First-principles data

Boltzmann transport at a constant relaxation time (r2SCAN's bands fitted to HSE06's, without spin-orbit coupling) predicts that ordered Cd0.8Zn0.2Se (R3m, No. 160) (temperature: 600, bands: hse06, doping: 21) has a power factor S²σ at optimal electron doping at 600 K for a relaxation time of 10 fs of 3.7 μW/(cm K²), an n-type PF_max (best axis, 600 K, τ = 10 fs) of 3.7 μW/(cm K²), a ratio of the maximum n-type power factor along the best axis to the worst-axis power factor at the same carrier concentration and 600 K of 1.0, a thermopower at 600 K for hole doping of 10²¹ cm⁻³ within the constant scattering time approximation of 106.2 μV/K, a hole transport effective mass at 600 K and a carrier density of 10²¹ cm⁻³ of 1.15 m_0 and a complexity factor Nv*K* for p-type doping of 10²¹ carriers/cm³ at 600 K of 2.2.
Boltzmann transport at a constant relaxation time (r2SCAN's bands fitted to HSE06's, with spin-orbit coupling) gives WO3 (P4/nmm) a power factor S²σ at optimal electron doping at 600 K for a relaxation time of 10 fs of 28.0 μW/(cm K²), an n-type PF_max (best axis, 600 K, τ = 10 fs) of 42.1 μW/(cm K²), a power factor S²σ at optimal hole doping at 600 K for a relaxation time of 10 fs of 30.4 μW/(cm K²), a maximum p-type power factor along the best axis at 600 K (τ = 10 fs) of 45.2 μW/(cm K²), a conductivity effective mass m*c at 600 K for an electron concentration of 10²¹ cm⁻³ of 0.37 m_0 and a Seebeck coefficient at 600 K and an electron concentration of 10²¹ cm⁻³ in the constant relaxation time approximation of -30 μV/K.